r²SCAN predicts that a Ga atom (bonded to 4 O; 2.34 Å from the defect) at interstitial H (charge -1; as a hydroxyl; nearest metals Ga at 2.3 Å, Ga at 2.8 Å, In at 3.3 Å, In at 3.3 Å and In at 3.6 Å) in InGaZnO₄ quenched into the amorphous state at 270 K ps⁻¹ (remark: such values missed their lab check; a learned potential made the glass; metals trap two of the electrons, and in HSE06 such forms are almost never as stable as charge +1) has a ⁷¹Ga quadrupole coupling constant (C_Q) of 14.7 MHz and a η (EFG) of 0.63.